Simulation summary

We ran rev-vdW-DF2 on SiHBr3(ads) → SiBr3(ads) + H(ads) on the Mo(321) surface (remark: this method missed its lab check; it probably has a faster way to split; only an estimate, as no saddle converged; a reactant or product has no intact minimum) and found that its ETS relative to the gas-phase reactant is -1.02 eV.
We ran ωB97M-V without VV10//ωB97X-D3(BJ) on gaseous Sn(NH2)4 (name: tetraamidotin) (remark: not checked against measurements) and found that its static isotropic electronic polarizability α_iso is 11.2 Å³.
When an isolated pair of neutral Nb and Mo atoms (lowest electronic state found, the interaction energy over the bare nuclei's repulsion) is calculated with scalar-relativistic r²SCAN (remark: not checked against measurements), the screening function of the repulsive pair potential at 0.7 Å is 0.0238, the screening function of the repulsive pair potential at 0.8 Å is 0.0164, the screening function of the repulsive pair potential at 0.9 Å is 0.0110, the screening function of the repulsive pair potential at 1 Å is 0.00724, the screening function of the repulsive pair potential at 1.1 Å is 0.00470 and the screening function of the repulsive pair potential at 1.2 Å is 0.00299.
When an O atom (of a hydroxyl; neighbours Ga at 1.86 Å (which has 4 O), Zn at 2.02 Å (5 O); H at 0.969 Å; 0.97 Å from the defect) at interstitial H (charge +1; as a hydroxyl; nearest metals Ga at 2.3 Å, Zn at 2.5 Å, Ga at 2.5 Å, Ga at 2.5 Å and Zn at 2.8 Å) in amorphous multicomponent oxide with In, Ga and Zn cations in a mole ratio of 1:4:1 is calculated with LAK on r²SCAN geometries (remark: such values missed their lab check; a learned potential made the glass), the ¹⁷O quadrupole coupling C_Q (eQV_zz/h) is 7.24 MHz and the quadrupole asymmetry parameter η is 0.88.
When the C–H complex (C(i)–H(i)) in Si (elemental silicon) (spin magnetic moments of 1 and 0 μB in charge states 0 and -1, respectively) is calculated with HSE06, the ΔQ (0/-1) is 2.48 amu^½ Å and the max. atomic displacement, 0/-1 is 0.33 Å.
When a freestanding (101)-oriented Hf0.5Zr0.5O2 thin film 10 cation layers thick, cut from the ferroelectric orthorhombic Pca2_1 phase (clean slab, c as the polar axis, Hf layers alternating with Zr layers) is calculated with r²SCAN+rVV10 (remark: not checked against measurements; the k-mesh can miss a band edge), the E_vac − E_CBM(bulk) at the positive polar face is 0.75 eV and the depth of the bulk conduction band minimum below the vacuum level of the negative polar face is 3.51 eV.
When the gas-phase oxidative addition RhCp + CH4 → RhH(CH3)Cp is calculated with transition-state theory with Eckart tunneling on PBE0-D3(BJ)//ωB97X-D3(BJ) (remark: the same calculation in ωB97M-V missed its lab check on rates; needs a change of spin, so may be far slower; may be far slower at low pressure), the log10 of the high-pressure-limit rate constant (cm³ molecule⁻¹ s⁻¹) for the singlet pathway at 100 °C is -13.6, the log10 of the high-pressure-limit rate constant (cm³ molecule⁻¹ s⁻¹) for the singlet pathway at 200 °C is -13.4, the log10 of the high-pressure-limit rate constant (cm³ molecule⁻¹ s⁻¹) for the singlet pathway at 300 °C is -13.2 and the log10 of the high-pressure-limit rate constant (cm³ molecule⁻¹ s⁻¹) for the singlet pathway at 400 °C is -13.0.
We ran r²SCAN+rVV10 on Mo6/W(110) (most stable 3D or vertical isomer) and found that its minimum Mo-Mo interatomic distance in the cluster is 2.32 Å, its min. distance to a surface tungsten atom is 2.47 Å, its net Bader charge of the cluster is 0.00 e, its Hirshfeld-partitioned net spin moment on the supported cluster is 0.0 Bohr magnetons and its energy to detach the cluster from the support with its shape held frozen (positive if bound) is 20.74 eV.
When an extra Ga atom in amorphous sp²-bonded BN (mean over cells' lowest sites) is calculated with r2SCAN (remark: not checked against measurements; the glass is a bond-switching model; charge or spin leaves the guest in some cells; an electronic state is unsure; a charge between them is left out, as it didn't stay on the guest; inside a band), the (+3/+1) thermodynamic transition level above the valence band edge is -0.78 eV.
When the gas-phase reaction P(NCO)3 → P(NCO)2 + NCO is calculated with PBE0-D3(BJ) (remark: not checked against measurements), the bond dissociation energy at 298 K (as an enthalpy) is 347.4 kJ mol⁻¹ and the reaction entropy change at 298 K, 1 bar is 172 J/(mol K).
We ran r²SCAN+rVV10 on BMe3 adsorbed on fluorinated monoclinic HfO2(-111), with 18.3 F per nm² (undissociated, 0.76 molecules/nm²) (remark: the surface is metastable, as it has a lower form) and found that its d_min(B_ads···F_surf), nonbonded is 2.53 Å.
We ran r2SCAN on Mn impurity at the Σ9 (221)[1-10] symmetric tilt grain boundary in face-centered cubic Rh (solute at the most compressed Rh site of the GB, 1 atom per 0.87 nm²) (remark: this method missed its lab check) and found that its impurity segregation energy with respect to the substitutional position in bulk Rh (negative = attractive) is -0.04 eV.
When single Pt atom on free-standing monolayer 1H-TaS2 with a single Ta vacancy (at the site of strongest binding) is calculated with rev-vdW-DF2, the distance of the atom from the monolayer mid-plane is 0.00 Å, the QB(Pt) is 0.18 e, the Hirshfeld spin population of Pt, N↑ − N↓ is 0.00 Bohr magnetons, the total magnetic moment is 0 Bohr magnetons and the shortest platinum–sulfur distance is 2.45 Å.
When the reaction Hf(NMe2)4 → C8H23HfN4* + H* (by C-H scission; Hf(NMe2)4 = tetrakis(dimethylamido)hafnium) at a full inhibitor layer of CF3COOH (bound by CF3COOH → C2O2F3* + ½ H2; 6.1 per nm²) on bare Cu(111) surface (1.48 nm² periodic slab, gas held at 10 Pa) is calculated with transition-state theory on optB88-vdW//r²SCAN+rVV10 (remark: not checked against measurements; a higher saddle may lie on the way; a product has no bond to the surface, and might desorb; a surface atom is drawn up, over an unknown barrier; an unconfirmed saddle; the adsorbed precursor is ionized, so this holds only at about one per cell; the inhibitors move aside, over an unknown barrier; with estimated vibrations), the log₁₀ of the net reaction rate per surface site (s⁻¹) at 150 °C, side reactions ignored is -26.8, the log₁₀ of the net reaction rate per surface site (s⁻¹) at 250 °C, side reactions ignored is -22.6 and the log₁₀ of the net reaction rate per surface site (s⁻¹) at 350 °C, side reactions ignored is -19.8.
When the reaction O-H* + O-Hf(NEtMe)3* → (O)2Hf(NEtMe)2* + HNEtMe (later ligand exchange; following O-H* + Hf(NEtMe)4 → O-Hf(NEtMe)3* + HNEtMe; the grafted Hf is bonded to one O of the surface) on amorphous SiO2 with 4.1 OH groups per square nanometer (1.45 nm² supercell) is calculated with rev-vdW-DF2//r²SCAN+rVV10 (remark: r2SCAN+rVV10 missed its lab check on barriers; may be largely strain; one patch of a glass that a learned potential made), the Ea is 0.10 eV, the reverse barrier from the adsorbed products is 0.75 eV and the energetic span of the reaction path, desorption included (largest rise from any state to a later one) is 0.53 eV.
We ran PBE0-D3(BJ) on the gas-phase reaction Fe(acac)2 + H2O → Fe(OH)(acac) + Hacac (acac: acetylacetonato) (remark: not checked against measurements) and found that its reaction enthalpy at 298 K is 101.3 kJ mol⁻¹ and its reaction entropy change at 298 K, 1 bar is 63 J/(mol K).
We ran r²SCAN ΔSCF on an O atom (neighbours Zn at 1.90 Å (which has 4 O), Zn at 1.92 Å (5 O), In at 2.17 Å (6 O), Zn at 2.50 Å (5 O)) in amorphous multicomponent oxide with In, Ga and Zn cations in a mole ratio of 2:1:3 (sample 1, generated by quenching, no defect introduced) (remark: not checked against measurements; a learned potential made the glass) and found that its oxygen 1s core-level binding energy minus its mean value in the film without defects is -1.12 eV.
We ran r²SCAN ΔSCF on r²SCAN+rVV10 geometries on a C atom (bonded to 3 H and C) of intact adsorbed EtOH on pristine Al(111) (adsorbate coverage of 0.91 per nm²) (remark: its lab check passed, but had no case like this; the hole is probably overscreened in this small cell) and found that its C 1s binding energy (referenced to the Fermi level, calibrated to one measured line) is 286.10 eV.
When an O atom (bonded to O and 2 Mg of the surface) of adsorbed atomic O on clean (100) surface of MgO (adsorbate coverage of 0.71 per nm²) is calculated with r²SCAN ΔSCF on r²SCAN+rVV10 geometries, the O 1s XPS shift due to initial-state effects, measured from the substrate's own peak is 1.69 eV.
When the gas-phase dissociation AlMeI⁻ → AlI⁻ + CH3 is calculated with ωB97M-V//ωB97X-D3(BJ) (remark: not checked against measurements), the D(0 K) is 2.92 eV.
When HCO adsorbed on the (111) face of iridium after preadsorption of 1.9 C5H4CH3 groups per nm² (supercell area of 1.61 nm²) is calculated with RPBE//rev-vdW-DF2 (remark: the same calculation in rev-vdW-DF2 missed its lab check on clean surfaces), the reaction energy to form it from the gases CH4, H2O and H2 is 1.97 eV.
When a Zn atom (bonded to 4 O; 2.51 Å from the defect) at interstitial H (charge +1; as a hydroxyl; nearest metals Zn at 2.5 Å, Zn at 2.5 Å, In at 2.7 Å, Ga at 2.9 Å and Zn at 3.0 Å) in amorphous In-Ga-Zn oxide (In:Ga:Zn = 1:3:6) is calculated with LAK on r²SCAN geometries (remark: such values missed their lab check; a learned potential made the glass; the structure isn't a minimum in HSE06), the ⁶⁷Zn quadrupole coupling constant (C_Q) is 31.2 MHz.
When La-doped m-HfO2 (space group P21/c), 6.25 cat.% La, with 1.56% compensating and 1.56% uncompensated vacancies on the O sites (zero stress, one Hf30La2O62 special quasirandom structure (SQS)) is calculated with LDA (remark: not checked against measurements), the calculated E_gap (counting any defect levels) is 0.28 eV.
When vacancy-mediated Bi diffusion on the Si sublattice in 4H-carborundum in P6_3mc, hexagonal (path: the lowest for long-range travel within one plane, charge +1) is calculated with HSE06 (remark: not checked against measurements), the migration barrier is 7.06 eV.